Calculated properties

We ran r²SCAN on the (001) facet of Ti-Ni-Cu compound Ti8NiCu3 (P4/mmm, tetragonal) and found that its specific surface energy is 1.9 J m-2.
We ran r²SCAN on the (10-12) facet of Lu-Pt compound Lu5Pt3 (P63/mcm, hexagonal) and found that its specific surface energy is 1.1 J m-2.
We ran r²SCAN on the (001) surface of Bi16O25 (I-42m) (remark: perhaps lowered by a distortion) and found that its specific surface energy is 0.4 J m-2.
We ran r²SCAN on the (0001) surface of LiPr2Zn16 (R3m) and found that its specific surface energy is 1.1 J m-2.
When the (100) surface of CsSrH3 (Pm-3m) is calculated with r²SCAN, the specific surface energy is 0.3 J m-2.
When CaB4S7 (110) (Pmn21, orthorhombic) is calculated with r²SCAN, the specific surface energy is 0.5 J m-2.
When the (011) surface of LaNi3B (Imma) (no spin) is calculated with r²SCAN, the specific surface energy is 1.4 J m-2.
When the (001) facet of Ho-Ir-Zn compound Ho2Ir2Zn (Immm, orthorhombic) is calculated with r²SCAN, the specific surface energy is 1.4 J m-2.